First-principles data

At the r2SCAN level, orthorhombic ScV₅Ru₆ [Cmmm] shows a volume per atom of 13.9 Å3/atom.

At the r2SCAN level, monoclinic Hf₄CTe₅ [C2/m] shows a volume per atom of 24.9 Å3/atom.